[rev-vdW-DF2] elementary step acac* + NH3* -> Hacac* + NH2* on the Ni(111) surface, Hacac: acetylacetone (enol), acac: acetylacetonate: N-H bond length in the transition state (breaking bond) = 1.49 Å, O–H distance in the transition state, forming bond = 1.10 Å, magnitude of the imaginary frequency at the transition state in the rigid-slab approximation = 370 cm⁻¹, q_Bader(ads) at the TS = -0.92 e, zero-point energy contribution to the forward activation barrier = -0.14 eV
[rev-vdW-DF2] reaction HiPr-amd* → iPr-amd* + H* on Si-terminated CoSi2(111), HiPr-amd: N,N'-diisopropylacetamidine, iPr-amd: N,N'-diisopropylacetamidinate (remark: the barrier may be too low, as DFT didn't follow the whole path): N-H bond length in the transition state (breaking bond) = 1.59 Å, magnitude of the imaginary frequency at the transition state in the rigid-slab approximation = 780 cm⁻¹, q_Bader(ads) at the TS = -0.62 e, zero-point energy contribution to the forward activation barrier = -0.24 eV